Computed values

compound; symmetry; case; method; result
Al3NPAs; Imm2; -; r²SCANh; calculated minimum direct band gap 1.366 eV
Mg2CdHg4S7; R3m; +1.5% biaxial strain in the (0001) plane; r²SCAN+D4+SOC; average volume per atom 24.9 Å³/atom